DFT results

compound; space group; theory; bulk modulus K [GPa]; observed
Ni5In4Sn; Cm; PET-OMat-S (machine-learned potential); 86; -
trigonal AlGa3In2Sb6; No. 156; PBEsol; 47; -
LuRhCo; Imma; PET-OMat-S (machine-learned potential); 132; -
hexagonal BCa3O3P; No. 194; PBEsol; 70; -
orthorhombic Al2BaIn2; No. 44; PET-OMat-S (machine-learned potential); 42; -
hexagonal MoSSe; No. 186; PBE+D3(BJ); 60; -
trigonal Ni2RuSi6; No. 164; SevenNet-0 (machine-learned potential); 152; -
hcp K; P63/mmc; PBE; 4; K (Im-3m): bulk modulus 3.1 GPa (293 K)